First-principles data

ZrAgCu (P-6m2); r²SCAN+rVV10; enthalpy of formation -0.07 eV per atom
K2SnHfTe3Se (No. 6); mBEEF; enthalpy of formation -0.95 eV per atom
vacancy-ordered double perovskite Rb$_2$SnBr$_6$ (Fm-3m); PBE0@PBE; calculated VBM–CBM gap 3.05 eV
Rh2PdGa (I4/mmm); PET-MAD-S 1.6 (machine-learned potential); modulus of rigidity (Hill average) 43.41 GPa; E$_{VRH}$ 121.3 GPa; elastic tensor component C$_{11}$ 213.6 GPa; elastic tensor component C$_{12}$ 198.6 GPa; elastic tensor component C$_{13}$ 176.8 GPa; elastic tensor component C$_{33}$ 231.9 GPa
Ca$_4$CdTe$_5$ (I4/mmm); PBEsol; elastic-constant Debye temperature T$_D$ 236.0 K
TaNb$_2$CN$_2$ (Cm); PBEsol; volume 10.8 Å³/atom
Na$_2$PtIBr$_5$ (P1); HSE06+D3(BJ); enthalpy of formation -1.15 eV per atom
Sr$_3$BeN$_2$O (P4/mmm); PBEsol (remark: without LO-TO splitting); top zone-centre optical mode 1202 cm-1
ZnCrF$_6$ (R-3), -2.4% uniaxial strain parallel to [0001]; r2SCAN; wavenumber of the lowest-lying optical phonon at the Brillouin zone centre (negative if imaginary) 124.5 cm-1
ScGaAlN$_3$ (Imm2), +1.5% uniaxial strain parallel to [010]; PBEsol; a-axis length 2.990 angstrom; b 4.407 angstrom; c lattice constant 8.916 angstrom; density 5.192 g/cm3; average nearest-neighbour interatomic distance 2.063 angstrom; shortest N–neighbor distance in the first coordination shell 2.024 angstrom
L12 VIr$_3$; PBEsol; density of electronic states g(E) within roughly 0.4 eV on either side of the Fermi level 0.678 states/eV per atom; modulus of rigidity (Hill average) 235.6 GPa; E$_{VRH}$ 579.3 GPa; elastic tensor component C$_{11}$ 589.1 GPa; elastic tensor component C$_{12}$ 240.9 GPa; elastic tensor component C$_{44}$ 288.5 GPa
LuIn$_3$C$_6$N$_{12}$ (R3); PBEsol; enthalpy of formation -0.18 eV per atom
HgZn$_4$S$_3$Se$_2$ (R3m); PET-OMAD-S (machine-learned potential); modulus of rigidity (Hill average) 26.39 GPa; E$_{VRH}$ 69.77 GPa; elastic tensor component C$_{11}$ 98.92 GPa; elastic tensor component C$_{12}$ 49.28 GPa; elastic tensor component C$_{13}$ 41.34 GPa; elastic tensor component C$_{33}$ 128.2 GPa
Sn$_2$TiSe$_4$Te$_2$ (C2/m); LDA; density of electronic states g(E) within roughly 0.2 eV on either side of the Fermi level 0.397 states/eV per atom
KCoS$_2$ (R3m); r²SCAN+rVV10; hole conductivity effective mass (directional harmonic mean) 2.451 m₀
Cu$_3$Ir$_4$Ga$_2$ (P-3m1); HSE06; calculated VBM–CBM gap 0.00 eV
NaCO3 (R-3c, No. 167); LAK (remark: doubtful: it includes the strain energy of another functional's geometry); enthalpy of formation -1.45 eV per atom
YCu2GeAs (I4mm), on the lattice of YRu2GeAs; r2SCAN (remark: doubtful); density of electronic states g(E) within roughly 0.2 eV on either side of the Fermi level 0.398 states/eV per atom
Sc$_3$Sn (P6$_3$/mmc); HSE06; volume 22.9 Å³/atom
Mg$_2$AgInSe$_4$ (I-42m), biaxially strained by +0.75% in the (100) plane; PET-OMat-S (machine-learned potential); volume 28.0 Å³/atom
Ba$_2$SrMgS$_4$ (Cmmm); PBEsol; volume 27.5 Å³/atom
HfNi$_2$P$_2$ (P-3m1), same cell size and shape as TaNi$_2$P$_2$; r2SCAN; electron-phonon resistivity at 300 K 20.2 μΩ cm
Mg$_2$C$_3$ (Pnnm); r2SCAN; average high-frequency dielectric constant 5.148; n$_∞$ (orientational average) 2.269
HgZnSe2 (P-4m2), at 1.5 GPa; r2SCAN; a-axis length 4.124 angstrom; c lattice constant 5.960 angstrom; density 6.945 g/cm3; average nearest-neighbour interatomic distance 2.499 angstrom; shortest Se–neighbor distance in the first coordination shell 2.451 angstrom; longest Se–X distance (X = first-shell neighbor) 2.644 angstrom
NbWIrO$_9$ (P3m1); r2SCAN; enthalpy of formation -1.72 eV per atom
Mg$_2$CdZnSe$_4$ (P-4m2); r²SCAN+D4; static dielectric constant 8.1
In$_2$AsAlSb$_4$ (Pm); PBEsol; enthalpy of formation 0.05 eV per atom
SrAuAs (P-6m2); r2SCAN; wavenumber of the lowest-lying optical phonon at the Brillouin zone centre (negative if imaginary) 41.58 cm-1
BaCa$_8$As$_6$ (R-3); PBEsol; wavenumber of the lowest-lying optical phonon at the Brillouin zone centre (negative if imaginary) 65.89 cm-1; average high-frequency dielectric constant 7.894; n$_∞$ (orientational average) 2.810
LiBaSF (P4/nmm); HLE16; average high-frequency dielectric constant 3.228; n$_∞$ (orientational average) 1.797; birefringence Δn (n$_e$ − n$_o$) -0.087
PtNi3O6 (R3), +3% biaxial strain in the (0001) plane; r²SCAN+rVV10; net spin moment 0.00 μB per atom
Y$_2$Au$_3$Zn (R-3m); MACE-MPA-0 (machine-learned potential); volume 20.6 Å³/atom